HF-adsorbed rutile TiO₂(110) (surface density 1.7 HF nm⁻², no preadsorbed species), reaction HF(g) → HF(surface, split or whole), periodic surface cell, 1.15 nm² in area by HSE06//r2SCAN+rVV10 (remark: not checked against measurements; a rebuilt layer, which a real surface needn't reach; sensitive to the slab's thickness) -> coverage-averaged reaction energy, 0 → this coverage -1.40 eV, average ΔE of reaction over the coverage range from 0.9 per nm² to the present coverage -1.33 eV
Ru (space group P6₃/mmc, #194), freestanding 0.43-nm-thick (0001)-oriented thin film, 2-atomic-layer-thick film by DFT (r2SCAN) -> relaxed interlayer spacing d_1,2 (layers numbered from the top) 1.978 Å
β-Si₃N₄, N-site Ge (Ge_N), N site, CN = 3 (Si), d_avg = 1.74 Å, M = 1 μB (q = -2), 0 μB (q = -3) by HISS (remark: it has rearranged away from the named sites; one charge is never the lowest (negative U); such barriers missed their lab check, and real ones can be far lower) -> height of the crossing point above the initial-state minimum in the configuration coordinate diagram, electron capture at q = -2 0.12 eV, ΔEb for e⁻ capture (Marcus), initial charge state -2 0.12 eV, hole capture barrier from Marcus theory (initial charge state -3) 2.41 eV
a free-standing (111) film of 5 cation layers cut from polar orthorhombic (Pca21) Hf0.5Zr0.5O2, polar axis c, Hf and Zr in alternate planes, at +1.5% biaxial strain, with 1 × (OH⁻ added on the positive face and H⁺ added on the negative face) per 47 Å² cell by PBEsol on r2SCAN+rVV10 geometries (remark: not checked against measurements; sensitive to the arrangement of H) -> E_vac at the face with positive polarisation charge referenced to E_vac at the face with negative polarisation charge 0.63 eV
amorphous InGaZnO4, O atom (bonded to 2 In and 2 Zn; 3.32 Å from the defect) at an O vacancy (charge 0; the missing O was bonded to 2 In and 1 Zn; nearest metals Zn at 1.7 Å, In at 1.8 Å, In at 2.2 Å, Zn at 2.7 Å and Zn at 3.1 Å) by HSE06 on r2SCAN geometries (remark: such values missed their lab check; a learned potential made the glass; the sign means little, as η is near 1) -> ¹⁷O quadrupolar coupling constant C_Q 3.00 MHz
Cd1 Te1 (space group F4̄3m, #216), γ-line for a rigid shift of 1/2[11̄0] on the (111) plane, glide set by DFT (r2SCAN) (remark: not checked against measurements) -> unstable stacking fault energy γ_usf with in-plane relaxation also allowed 502 mJ/m², fractional slip displacement at the energy maximum, with lateral as well as normal relaxation 0.25
aqueous half-reaction [Cu(OH)2(H2O)3] + H⁺ + e⁻ ⇌ [Cu(OH)(H2O)] + 3 H2O by r2SCAN-D4/SMD//B3LYP-D4 with no outer waters (remark: the same calculation in ωB97M-V/SMD missed its lab check; the method's mean absolute error on like measurements is 0.26 V) -> E°_red (vs. SHE) 0.68 V
[Fe(C₂H₆O₂)(H₂O)₄]³⁺(aq), octahedral, sextet, ligand bound by 2 alcohol OH, protonated at coordinated alcohol O ×2; ligand, in any protonation state: ethylene glycol by ωB97M-V/SMD//B3LYP-D4 with no outer waters -> lowest Wiberg bond order from Fe to the ligand's alcohol OH 0.26, highest Wiberg bond order from Fe to the ligand's alcohol OH 0.28, smallest Fe–O(water) Wiberg bond index (WBI) 0.26, maximum Fe–OH₂ Wiberg bond index 0.28
Pt2 W1 (space group Immm, #71), cell setting with a < b < c by DFT (PBEsol) -> unit-cell parameter a 2.761 Å, b-axis lattice constant 3.938 Å, cell parameter along the c axis 8.262 Å
pseudomorphic Ir overlayer on Cu(110) by RPBE (remark: the same calculation in r2SCAN+rVV10 missed its lab check on wetting) -> differential formation energy per atom of monolayer 1, unstrained bulk metal reference (wetting if negative) 1.06 eV, energy cost per atom of growing monolayer 2 from strain-free bulk metal -0.15 eV, energy cost per atom of growing monolayer 3 from strain-free bulk metal 0.43 eV, change in surface free energy from the first ML at 0 K, with the metal chemical potential set to the bulk metal 1.78 J/m², energy released per atom on forming the first monolayer from free gas-phase atoms (positive if exothermic) 5.47 eV, subsurface burial energy of the first monolayer, per atom (negative if burial is favored) -0.64 eV
rupture of the Si–N linkage upon H₂PO₄⁻ attack on Si(NHSiH₃)₃–NH₂ (a molecular model of silicon nitride) in aqueous media, associative attack at 1 molar etchant, with 3 more water molecules included explicitly by PBE0-D3(BJ)/SMD//B3LYP-D4 (remark: this method missed its lab check; ωB97M-V's Si-N barriers are far below those from measured etch rates) -> ΔG‡(25 °C, largest rise from reactants or any earlier minimum) 37.8 kJ/mol, log10 of the reaction rate per bond in 1/s from the Eyring equation at 25 °C with 1 M etchant 6.2
gaseous TiCl(NH2)3, name: triamidochlorotitanium by ωB97M-V//ωB97X-D3(BJ) -> N 2p component of the MO emptied upon vertical ionization 84 %, Ti 3d component of the MO emptied upon vertical ionization 10 %, Cl 3p component of the MO emptied upon vertical ionization 4 %, rms radius of the orbital vacated by ionization without geometry relaxation 1.5 Å